Formula  System  Theory  Remark  Result
monoclinic zirconia  nitrogen on the oxygen site neighboring tantalum on the zirconium site, q = 0, 4-fold coordinated O site, host O–Zr bond lengths 2.15–2.27 Å  r2SCAN  -  Bader effective charge of an individual O atom at a distance of 4.7 Å from the defect center -1.30 e
(101)-oriented α-cristobalite SiO2 with a single-silanol surface concentration of 4.9 × 10¹⁴ cm⁻²  O atom (in C6H18N3O3Zr; bonded to O and C; accepting an H bond from O) of the adsorbed product of the step O-Zr(NMe2)3* + O3 → O-Zr(NMe2)2(NMeCH2-OOOH)* (earlier: Zr(NMe2)4 binds at O-H and loses NMe2 as HNMe2), coverage 0.61 × 10¹⁴ cm⁻²  r2SCAN on r2SCAN+rVV10 geometries  the product may have lower forms; less sure, as electrons probably drifted into a level that the hole pulls down  Bader charge of O with the core hole (hole charge included) -0.36 e; adsorbate's uptake of Bader electrons in response to core ionisation (overstates the charge transfer) 0.13